Simulation summary

According to HSE06, a (11-20)-oriented slab of Pt2NiAg (about 8 Å thick) has a net magnetization of 0.5 μ_B/atom.
At the OFR2 level, cubic DyPd2Pb in #225 shows a net magnetization of 1.2 μ_B/atom.